{"formula": "TiRuAuSn", "sg": "I-4m2, no. 119", "xc": "LAK", "volume [Å^3/atom]": 17.3}
{"formula": "CuAl₄", "sg": "R-3m, no. 166", "xc": "vdW-DF2", "volume [Å^3/atom]": 16.1}
{"formula": "Pd5Ag4", "sg": "I4/mmm", "xc": "DFT-HSE06", "DOS within ~0.4 eV of EF [states/eV per atom]": 0.373}
{"formula": "GaSnSb", "sg": "P-3m1, no. 164", "case": "uniaxial strain ∥ [1-100]: -1.5%", "xc": "DFT-HSE06", "strain-induced change in total energy [meV per atom]": 1.581, "uniaxial stress (tension positive) [GPa]": -1.090}
{"formula": "Zn₄SeTe₃", "sg": "P3m1, no. 156", "xc": "Stillinger-Weber (force field)", "C44 [GPa]": 23.62, "Poisson's ratio (Voigt–Reuss–Hill average)": 0.323, "polycrystalline P-wave velocity [km/s]": 4.208, "vt (polycrystal) [km/s]": 2.153, "elastic-constant Debye temperature TD [K]": 239.6}
{"formula": "Cd₃STe₂", "sg": "P6₃mc, no. 186", "xc": "Stillinger-Weber (force field)", "volume [Å^3/atom]": 30.7}
{"formula": "HgSc₄As₄Se", "sg": "R3m, no. 160", "xc": "DFT-HSE06", "lowest optical phonon frequency at Γ (imaginary shown as negative) [cm⁻¹]": 16.02}
{"formula": "BaHgGa2Al", "sg": "I-4m2", "case": "on the lattice of BaZnGa2Al", "xc": "DFT-HSE06", "lowest optical phonon frequency at Γ (imaginary shown as negative) [cm⁻¹]": 61.15}
{"formula": "Na2HgSiS4", "sg": "I-42m", "xc": "DFT-HSE06", "cell parameter a [Å]": 5.537, "unit-cell edge length c [Å]": 12.74, "density ρ [g/cm³]": 3.426, "avg. NN distance rNN [Å]": 2.337, "d_min(Na–first shell) [Å]": 2.722, "maximum distance from Na to its first-shell neighbors [Å]": 2.722}
{"formula": "Pb₂CrSbO₆", "sg": "C2/m, no. 12", "xc": "PET-OMat-S (machine-learned potential)", "volume [Å^3/atom]": 13.0}
{"formula": "TaIrCoAl", "sg": "P4mm", "xc": "DFT-PBEsol", "elastic-constant Debye temperature TD [K]": 401.2}
{"formula": "Sr₂Ge₄Sb₃As", "sg": "Cm, no. 8", "xc": "DFT-r2SCAN", "cell parameter a [Å]": 18.08, "unit-cell edge length b [Å]": 4.209, "unit-cell edge length c [Å]": 7.300, "density ρ [g/cm³]": 5.468, "avg. NN distance rNN [Å]": 2.809, "lattice angle β of the conventional cell [deg]": 97.80}